Simulation summary

compound & symmetry & case & method & result \\
\hline
Rh₄Cr & I4/m, tetragonal & - & WC & D(E) averaged from about 0.2 eV below to about 0.2 eV above EF 1.121 states/eV per atom; spin polarization near EF 16.58 %; largest local spin magnetic moment μ_spin 1.839 μ_B \\
Zn₂CdMgS₄ & I4̄2m, tetragonal & +1.5% [110] uniaxial strain, lateral dimensions fixed & r2SCAN+D3(BJ) & average ε∞ 4.973; mean long-wavelength refractive index 2.230 \\